{"compound": "α-cristobalite SiO2(101) with 4.9 Si-H per nm²", "system": "reaction Ru(PhEt)(Et-chd) → RuC16H22(H)* (in which its Ru-C bond parts, with what it took from the surface in brackets; Ru(PhEt)(Et-chd) = (1-ethyl-1,4-cyclohexadiene)(ethylbenzene)ruthenium), 1.63 nm² cell", "method": "HSE06-D3(BJ)//r2SCAN+rVV10", "remark": "not checked against measurements", "reaction energy with the products still adsorbed, referenced to the separated reactants [eV]": -0.53}
{"compound": "amorphous HfO2 with 6.7 OH per nm²", "system": "reaction Hf(NMe2)4 → HfC8H24N4(H)* (in which the surface's O-H bond parts, with what it took from the surface in brackets; Hf(NMe2)4 = tetrakis(dimethylamido)hafnium) at a full inhibitor layer of imidazole (bound by imidazole + OH* → C3H3N2* + H2O; 3.3 per nm²), 1.19 nm² cell", "method": "rev-vdW-DF2//r2SCAN+rVV10", "remark": "not checked against measurements; one patch of a glass that a learned potential made", "reaction energy with the products still adsorbed, referenced to the separated reactants [eV]": -1.75}
{"compound": "TiN(111), with a full layer of NH in the places of the next N", "system": "reaction N-H* + Hf(OtBu)4 → N-Hf(OtBu)3* + tBuOH (Hf(OtBu)4 = tetrakis(tert-butoxo)hafnium), 1.47 nm² cell", "method": "RPBE//r2SCAN+rVV10", "remark": "not checked against measurements", "energy of the separated products relative to the separated reactants [eV]": 1.85}
{"compound": "bare (0001) face of ruthenium", "system": "reaction Ru(acac)2(CO)2 → Ru(acac)2(CO)* + CO* (Ru(acac)2(CO)2 = bis(acetylacetonato)dicarbonylruthenium) at a full inhibitor layer of bis(dimethylamino)dimethylsilane (bound by SiMe2(NMe2)2 → SiC6H17N2* + ½ H2; 1.9 per nm²), surface cell area 1.57 nm²", "method": "r2SCAN+rVV10", "remark": "not checked against measurements; the inhibitors move aside, over an unknown barrier", "reaction energy with the products still adsorbed, referenced to the separated reactants [eV]": -0.71}
{"compound": "bare (110) face of tungsten", "system": "reaction [C6H6N]* + Si2Cl6 → Cl* + [C6H6N]Si(SiCl3)Cl2* at a full inhibitor layer of aniline (bound by aniline → C6H6N* + ½ H2; 2.7 per nm²), surface cell area 1.48 nm²", "method": "r2SCAN+rVV10", "remark": "not checked against measurements", "reaction energy with the products still adsorbed, referenced to the separated reactants [eV]": -1.05}